compound & symmetry & system & theory & remark & result \\
\hline
Co3Cu & P-6m2 & Al substituting for Co (site 2 of 4), 16.7% Al & MS-B86bl & doubtful & spin polarization near E$_{F}$ -36.75 %; net μ$_{spin}$ per cell 7.61 μB \\
NiAl$_{2}$O$_{4}$ spinel & - & - & DFT (PBEsol) & - & spin polarization near E$_{F}$ -99.96 %; arithmetic mean of the Voigt and Reuss shear moduli 53.23 GPa; Hill-averaged Young's modulus 147.0 GPa; C11 234.0 GPa; C12 190.2 GPa; C44 94.98 GPa \\